| crystal | symmetry | case | method | remark | static dielectric constant | experiment |
|---|---|---|---|---|---|---|
| CsK3Au2Sb2 | Pm | - | PBEsol | doubtful | 13.7 | - |
| CsCl-type KH | Pm-3m | +2.4% biaxial strain in the (001) plane | r2SCAN | - | 11.7 | - |
| K2SeI4 | I4/mmm | +1.12% shear strain between [001] and [110] | r2SCAN | - | 8.1 | - |
| MgSe | Cm | - | PBEsol | - | 7.3 | - |
| orthorhombic strontium peroxide (SrO2) | Cmcm | -1% biaxial strain in the (001) plane | r2SCAN | - | 6.4 | - |
| rhombohedral TlYSe2 | R-3m | - | r2SCAN | - | 21.7 | - |
| monoclinic RhNaCs2I4Br2 | C2/m | on the lattice of Rb2NaRhI4Br2 | r2SCAN | - | 7.0 | - |
| monoclinic MgNaRbO2 | C2/c | at 20 GPa | r2SCAN | - | 7.3 | - |
| alpha-B | R-3m | +2.4% biaxial strain in the (0001) plane, other dimensions held | r2SCAN | - | 9.2 | unstrained B (β-rhombohedral, R-3m): static permittivity = 10.6 (DC) |
| monoclinic Tl2LiKO2 | Cm | - | r2SCAN+D3(BJ)-ATM | - | 9.9 | - |
| trigonal RhAgCs2Cl6 | P-3m1 | +1% biaxial strain in the (10-10) plane | PBEsol | - | 6.9 | - |
| AgCu2PS4 | Pmn21 | +0.8% uniaxial strain along [010] | r2SCAN | - | 9.6 | - |
| monoclinic AlLuLa2O6 | P2_1/c | on the lattice of La2LuScO6 | r2SCAN | - | 38.2 | - |
| tetragonal CdSiN2 | I-42d | +2.4% biaxial strain in the (001) plane, other dimensions held | LDA | - | 12.3 | - |
| SrGeTeO6 | P312 | - | r2SCAN+D3(BJ)-ATM | - | 8.9 | - |
| Na2CdSnSeS3 | P1 | - | PBEsol | - | 8.2 | - |